DFT results

At the HSE06 level, MnRuP4 (No. 10) shows a DOS within ~0.2 eV of EF of 0.038 states/eV per atom, a spin polarisation near the Fermi level of -99.75 % and a largest local magnetic moment (spin contribution) of 1.130 μ_B.

According to HSE06, InSeO3F (No. 11) has a formation energy from the elements of -1.43 eV/atom.

At the r2SCAN level, ZrHfNbN3 (No. 156) shows a cell volume per atom of 11.5 Å³ per atom.

According to HISS, W5Ag (No. 65) (+2% biaxial strain in the (001) plane) has a cell volume per atom of 16.4 Å³ per atom.

At the rMS-RPBEl level, BeZnSeTe (No. 25) (+1.5% uniaxial strain along [001]) shows a cell volume per atom of 23.1 Å³ per atom.

At the MACE-MPA-0 (machine-learned potential) level, AcCuTeO6 (P312) shows a lowest Γ-point phonon frequency excluding acoustic modes (imaginary reported as negative) of 93.43 cm-1.

At the rSCAN level, magnesium indium selenide (MgIn2Se4) (No. 111) shows a calculated band gap Eg of 1.55 eV.

According to PBEsol, CsKPdGe2 (No. 187) (remark: doubtful) has a hole conductivity effective mass (directional harmonic mean) of 0.618 m_e.

At the DD-RSH-CAM level, CsRb2KH4 (No. 123) (-3% biaxial strain in the (001) plane) shows a calculated band gap Eg of 4.85 eV.

According to r2SCAN, RbMgAgTe2 (No. 119) (+1% uniaxial strain along [001]) has a unit-cell edge length a of 4.542 Å, a unit-cell edge length c of 15.75 Å, a density of 4.832 g/cc, an average nearest-neighbor distance ⟨dNN⟩ of 3.067 Å, a shortest Te–X distance (X in the first shell) of 2.861 Å and a longest Te–neighbour distance in the first coordination sphere of 2.861 Å.

At the PBEsol level, NiB4 (No. 166) shows a compression modulus of 263 GPa.

At the r2SCAN level, Mg2Si2PSb3 (No. 5) shows a formation energy from the elements of -0.20 eV/atom.

According to WC, L12 PtPd3 (Pm-3m) has a formation energy from the elements of -0.02 eV/atom.

According to PBEsol, Ba4SSe3 (Cmmm) (+1.2% biaxial strain in the (100) plane) has a calculated lowest direct band-gap energy E_dir of 1.866 eV.

At the MS2 level, Zr2As (No. 139) (on the lattice of Ti2As) shows a DOS within ~0.2 eV of EF of 0.466 states/eV per atom.

According to SCAN, stannite Cu2ZnSiTe4 (No. 121) has a calculated band gap Eg of 0.44 eV. As measured, it has a band gap of 1.47 eV (stannite, 300 K, direct).